wurtzite GaN in #186, N-Sc pair (N<sub>i</sub>–Sc<sub>Ga</sub>), charge +1, spin 1, about Cs symmetry, nucleus: Ga with 4 N at 1.90 to 1.98 Å, 2.71 Å from the atom with the most spin, mean of 2 alike by DD-PBE0 on HSE06 geometries (remark: the isotropic part lacks core polarization) → isotropic ⁶⁹Ga hyperfine coupling a 57.1 MHz, axial ⁶⁹Ga hyperfine coupling b (A∥ = a + 2b) 11.9 MHz